Within HSE06-D3(BJ), the band of the O-H stretch of weakly hydrogen-bonded OH bonded to Si (the lower in wavenumber of 2 such; 2 modes per cell) at the reacting site before the step O-H* + SiMe3(NMe2) → O-SiMe3* + HNMe2 on α-cristobalite SiO2(101) with a single-silanol density of 4.9 nm⁻² (A_cell = 1.6 nm²) (remark: not checked against measurements) is found to have an infrared intensity per cell for polarization perpendicular to the surface of 45 km/mol.